Computed values

According to r²SCAN, Se at a substitutional site paired with an O interstitial defect (Se_{Si}–O_{i}) in diamond cubic Si in Fd-3m, cubic (charge state 0) (remark: such values missed their lab check; one k-point can split like atoms by about 0.3 eV; the frozen core may make Si's shifts 10 to 20% too large) has a Si 2p initial-state CLS (binding-energy scale, perfect-crystal reference) of one atom at a distance of 4.5 Å from the defect centre of 0.09 eV, a Si 2p initial-state CLS (binding-energy scale, perfect-crystal reference) of one atom at a distance of 4.8 Å from the defect centre of -0.08 eV, a mean initial-state Si 2p binding energy shift of 2 atoms at 5.0 Å from the defect centre, relative to the pristine crystal of 0.15 eV and a Si 2p initial-state CLS (binding-energy scale, perfect-crystal reference) of one atom at a distance of 5.1 Å from the defect centre of 0.06 eV.